NiSi2 [Fm-3m], H trapped at a vacancy of Si, H next to 1 Ni and 1 Si
functional: r2SCAN+rVV10 on rescaled r2SCAN geometries
remark: not checked against measurements
binding energy of interstitial H to the vacancy (positive if they attract, without zero-point energy): 1.19 eV
binding energy of interstitial H to the vacancy (positive if they attract, with zero-point energy from r2SCAN): 1.14 eV